Within HSE, Na_Mg in MgZnSe2 [No. 115] (chemically ordered alloy) is found to have a distance from the Na atom to its nearest neighbour, Se (charge +1) of 2.71 Å and a displacement of the Na atom from the lattice site (charge +1) of 1.92 Å.